## Cl-terminated monoclinic HfO2(-111) (2.3 terminal and 6.9 bridging Cl nm⁻²), reaction Cl* + Hf(OtBu)4 → OtBu* + HfCl(OtBu)3 (Hf(OtBu)4 = tetrakis(tert-butoxo)hafnium), lateral cell area: 1.31 nm²
ωB97M-V//r2SCAN+rVV10 results
remark: not checked against measurements; includes the strain of a crowded layer
reaction energy (from the separated reactants to the adsorbed products): -1.17 eV
reaction energy (from the separated reactants to the separated products): -0.37 eV
desorption energy of the gaseous product: 0.80 eV